Computed values

Formula, Space group, System, Functional, Result, expt.
tetragonal In₂SbAs, P4mm, -, LDA, mean atomic volume 25 A^3/atom, -
hexagonal TaFeS₄, P6̄m2, "(0001) biaxial strain, ε = +3%", PBE+D3(BJ), total magnetic moment per atom 0.3 Bohr magnetons per atom, -
trigonal ZnMgO₂, P3m1, "ordered, space group P3m1, 33% unlike pairs", vdW-DF-C09, calculated band gap Eg 1.6 eV, Mg0.5Zn0.5O (alloy): band gap 4.5 eV (film)
MgCd5O6, Cm, -, HSE06@PBE, calculated band gap Eg 1.4 eV, -